Calculated properties

Crystal; Symmetry; Theory; ΔEf [eV/atom]
Sc2Zn3Al; No. 69; DFT (r2SCAN); -0.4